Computed values

c-Na3PSe4 by HSE06+D3(BJ) => computed electronic band gap 2.0 eV